According to r²SCAN, PtNi in R-3m, rhombohedral has a lattice parameter a of 2.700 angstrom, a c-axis lattice parameter of 12.71 angstrom, a density of 15.75 g cm⁻³, an average distance from each atom to its closest neighbor of 2.631 angstrom, a minimum first-shell distance around Ni of 2.631 angstrom and a longest center-to-vertex distance in the Ni coordination polyhedron of 2.700 angstrom.